ωB97X-D3(BJ) run on complex between the products MoHCl4 and SiCl(NH2)3 of the gas-phase reaction of MoCl5 with SiH(NH2)3, doublet; second reactant: a molecular model of a hydride on nitride; surface modeled: silicon nitride finished: r_Si–Cl (bond formed during the reaction) = 2.05 Å, Si-Cl Mayer bond order (bond formed by the reaction) = 1.17
r2SCAN ΔSCF run on low quartz (SiO2), defect pair of a P dopant on a Si site and a Si vacancy, charge -3, atom: Si with 5 O at 1.63 to 1.83 Å, 1.8 Å from the defect (remark: such values missed their lab check; an unsure alignment; the frozen core may make Si's shifts 10 to 20% too large) finished: change in silicon 2p binding energy from its perfect-crystal value = -2.18 eV, initial-state term of ΔEB(Si 2p) (defective minus perfect crystal) = -1.97 eV
PBEsol run on ScNiAl2 (space group Cmcm) (remark: not checked against measurements) finished: a-axis Drude plasma energy squared = 22.0 eV², ħ²ω_p² (Drude, E ∥ b) = 15.0 eV², ħ²ω_p² (Drude, E ∥ c) = 9.12 eV²
r2SCAN run on planar-constrained hexagonal h-GaN with 33.3% of the cations replaced by Y, film constrained in plane to the (0001) net of the wurtzite phase, equibiaxial strain 0%, alloy modeled by one Ga32Y16N48 SQS (remark: not checked against measurements) finished: relative energy (wurtzite film = 0) = 323.5 meV per formula unit